Mn$_2$ZrSe$_4$ (space group #2) | DFT-PBEsol | magnetization M: 1.1 Bohr magnetons per atom
BaRuCoO5 (space group C2/c), (110) surface, 10.4 Å film | DFT-r2SCAN (remark: doubtful) | magnetization M: 0.1 Bohr magnetons per atom
LiNd$_2$O$_3$H(010) (space group #71), thickness t = 3.6 Å | PBEsol+SOC | magnetization M: 0.8 Bohr magnetons per atom
MnFe$_2$Ni$_3$ (space group #38) | BEEF-vdW | magnetization M: 1.6 Bohr magnetons per atom